DFT results

With PET-OMat-S (machine-learned potential), we obtain for Cr$_2$Ru$_3$Ir$_3$ (Fmmm, No. 69) a volume of 14 Å³/atom. Calculations on Ag$_2$TeI$_4$ (I4/m, No. 87) with r²SCAN+D3(BJ)-ATM yield a theoretical smallest direct gap of 1.807 eV.